{"formula": "TaAlF₅", "sg": "No. 12", "xc": "BLYP", "atomic volume [Å^3/atom]": 13}
{"formula": "AlGa₃Te₂Se₂", "sg": "No. 1", "xc": "HSE06+D3", "atomic volume [Å^3/atom]": 28}
{"formula": "TiMoCu", "sg": "No. 129", "xc": "GGA-PBEsol", "atomic volume [Å^3/atom]": 14}
{"formula": "PdAgSn₂", "sg": "No. 164", "xc": "r2SCAN meta-GGA", "atomic volume [Å^3/atom]": 22}
{"formula": "MgPbSnSe₃", "sg": "No. 156", "xc": "HSE06 hybrid DFT", "atomic volume [Å^3/atom]": 26}
{"formula": "Mg₂Y₃", "sg": "No. 123", "xc": "PET-MAD-S 1.6 (machine-learned potential)", "atomic volume [Å^3/atom]": 29}
{"formula": "Sr2TaNbO6", "sg": "Fm-3m", "xc": "r2SCAN+rVV10", "atomic volume [Å^3/atom]": 13}
{"formula": "Co₄Cu₃Ag₃Al₄", "sg": "No. 2", "xc": "GGA-PBEsol", "atomic volume [Å^3/atom]": 13}
{"formula": "TiGeO4", "sg": "Cmmm", "xc": "GGA-PBEsol", "atomic volume [Å^3/atom]": 10}
{"formula": "ZrTiNb2Mn8", "sg": "P3m1", "xc": "GGA-PBEsol", "atomic volume [Å^3/atom]": 13}
{"formula": "Mg12Zn2In3Ga", "sg": "P-6", "xc": "DFT-LDA", "atomic volume [Å^3/atom]": 20}
{"formula": "Zr4NiAg", "sg": "P4/mcc", "xc": "PET-OMat-S (machine-learned potential)", "atomic volume [Å^3/atom]": 20}